DFT results

O vacancy near the interface of amorphous Al<sub>2</sub>O<sub>3</sub> on bixbyite In<sub>2</sub>O<sub>3</sub>(001), at a depth of 0.0 Å in amorphous Al<sub>2</sub>O<sub>3</sub> from interface 2
functional: DFT-HSE06
remark: one site in one model; a metastable level; the defect moves or rebonds away from this site; a nearby site is lower; a lower state of another sort isn't counted; this method missed its lab check
ε(+1/0) − E<sub>VBM</sub> of bixbyite In<sub>2</sub>O<sub>3</sub>: 2.30 eV